Computed values

## Ir3Ge (I4/mcm), (101) surface, 8.8 Å film
r2SCAN results
avg. NN distance rNN: 2.496 Å
film thickness t from the outermost nuclear positions: 7.114 Å
minimum nearest-neighbour distance: 2.473 Å

## Zr2MoSi6(001) slab (C222), 6.7 Å thick film
r2SCAN results
avg. NN distance rNN: 2.575 Å
film thickness t from the outermost nuclear positions: 4.638 Å
minimum nearest-neighbour distance: 2.532 Å

## IrAg2Zn8 (Immm), (010) surface, 10.1 Å film
r2SCAN results
avg. NN distance rNN: 2.571 Å
film thickness t from the outermost nuclear positions: 9.425 Å
minimum nearest-neighbour distance: 2.471 Å

## RuRh2Co(11-20) slab (R-3m), 5.3 Å thick film
PBEsol results
avg. NN distance rNN: 2.464 Å
film thickness t from the outermost nuclear positions: 3.818 Å
minimum nearest-neighbour distance: 2.360 Å

## AuGa, film, in (10-10) orientation,, around 10 angstroms thick, outermost gallium swapped out for silicon
PBEsol results
avg. NN distance rNN: 2.574 Å
separation of the outermost nuclei along the surface normal: 8.203 Å
distance from a substituted site to the nearest host atom in the film: 2.528 Å

## In3Ga2P4Sb (R3m), (11-20) surface, 4.1 Å film
r2SCAN results
avg. NN distance rNN: 2.423 Å
film thickness t from the outermost nuclear positions: 3.424 Å
minimum nearest-neighbour distance: 2.279 Å

## Ti6C5O(010) slab (C2/m), 9.1 Å thick film
r2SCAN results
avg. NN distance rNN: 2.061 Å
film thickness t from the outermost nuclear positions: 7.604 Å
minimum nearest-neighbour distance: 2.002 Å

## ScHfIrCo(110) slab (F-43m), 4.5 Å thick film
r2SCAN results
avg. NN distance rNN: 2.598 Å
film thickness t from the outermost nuclear positions: 2.525 Å
minimum nearest-neighbour distance: 2.575 Å

## ordered Hf0.5Zr2.5C2(100) slab (C2/m), 6.9 Å thick film
r2SCAN results
avg. NN distance rNN: 2.254 Å
film thickness t from the outermost nuclear positions: 4.646 Å
minimum nearest-neighbour distance: 2.214 Å

## C14 HfFe2(10-10) slab, 8.4 Å thick film
r2SCAN results
avg. NN distance rNN: 2.593 Å
film thickness t from the outermost nuclear positions: 7.184 Å
minimum nearest-neighbour distance: 2.409 Å

## Au4CuGa (Cmmm), (010) surface, 5.4 Å film
r2SCAN results
avg. NN distance rNN: 2.658 Å
film thickness t from the outermost nuclear positions: 3.260 Å
minimum nearest-neighbour distance: 2.658 Å

## WSSe (Pnma), freestanding sheet, 3L
r2SCAN+D3(BJ) results
avg. NN distance rNN: 2.443 Å
separation of the outermost nuclei along the surface normal: 16.34 Å
mean layer spacing: 6.454 Å